Simulation summary

Crystal & Space group & System & Functional & Remark & Mean atomic volume [Å³ per atom] \\
\hline
AlB2-type niobium diboride & No. 191 & - & PET-OMAD-S (machine-learned potential) & - & 9 \\
ordered Sn0.5Ge0.5O & No. 129 & - & r2SCAN+rVV10 & - & 15 \\
TaTiSe4 & No. 187 & - & PBE+D3(BJ) & - & 21 \\
HfZr2TiO8 & No. 25 & at 10 GPa & LDA & - & 10 \\
TaNbO5 & No. 71 & at 3 GPa & MACE-MPA-0 (machine-learned potential) & - & 14 \\
Cu2CdSnTe4 & No. 121 & at 0.5 GPa & LDA & - & 29 \\
perovskite caesium cadmium fluoride & - & +1.2% uniaxial strain along [001] & PBE+D3 & - & 19 \\
CuAuO2 & R-3m & - & PBE & - & 15 \\
Pb2AlTaO6 & No. 123 & -1% biaxial strain in the (001) plane & PET-OMAD-S+D3(BJ) (machine-learned potential) & - & 12 \\
TiSi & Cmmm & started as Amm2 & PET-OMat-S (machine-learned potential) & - & 15 \\
Ru7Co & No. 123 & -0.8% uniaxial strain along [001] & PBEsol & - & 13 \\
AuBe5-type ZrNi5 & No. 216 & -1.2% biaxial strain in the (111) plane & PBE & - & 12 \\
In4AlP2Sb3 & No. 160 & +1.5% biaxial strain in the (0001) plane & MACE-MPA-0 (machine-learned potential) & - & 31 \\
ordered MoS1.5Se0.5 & No. 25 & - & GFN1-xTB (tight binding) & doubtful: it relaxed to a cell whose proportions differ from the given one's by over 8% & 18 \\
YInN2 & No. 141 & - & MACE-MPA-0+D3(BJ) (machine-learned potential) & - & 14 \\
ScGaAl6N8 & C2/m & -1.5% biaxial strain in the (100) plane & PBEsol & - & 9 \\